## hafnium cobalt nickel germanide (Hf₄CoNi₃Ge₄) (I4̄2m, No. 121), biaxially strained by -1% in the (001) plane
r²SCAN results
volume per atom: 15.1 A^3/atom

## AgAlGeO₄ (I4̄, No. 82), ordering with I4̄ symmetry, 100% of pairs unlike
r²SCAN results
volume per atom: 14.3 A^3/atom

## aluminum gallium selenide (Al₂GaSe₃) (C2/m, No. 12)
r2SCAN+D3(BJ) results
volume per atom: 25.0 A^3/atom

## cobalt gallium tin germanide (Co₃Ga₂SnGe) (C2/c, No. 15), FM state
r²SCAN results
volume per atom: 14.0 A^3/atom

## Ru-Co-Ni-Al compound RuCo₂NiAl₄ (P4/mmm, No. 123)
r²SCAN results
remark: doubtful
volume per atom: 12.0 A^3/atom

## ordered Hf₀.₅Ti₀.₅Zr₂Sn₂ (P4/m, No. 83)
r²SCAN results
volume per atom: 22.2 A^3/atom

## calcium iron palladium silicide (CaFePdSi₂) (I4̄m2, No. 119)
PET-OMat-S (machine-learned potential) results
volume per atom: 16.4 A^3/atom

## SrPb₂SnTe₃S (Pm, No. 6), uniaxial strain ∥ [100]: +1%
HSE results
volume per atom: 33.7 A^3/atom